First-principles data

Q: What does LAK on r2SCAN geometries give for an In atom (bonded to 5 O; 3.18 Å from the defect) at interstitial H (charge -1; as H on metal; nearest metals In at 1.9 Å, In at 2.3 Å, Ga at 3.2 Å, In at 3.2 Å and In at 3.3 Å) in amorphous InGaZnO4 of low density (5.53 g/cm³) (remark: such values missed their lab check, which had only other elements; a learned potential made the glass; usually not the lowest form at this charge)?
A: The ¹¹⁵In NMR quadrupolar coupling parameter C_Q is -126 MHz.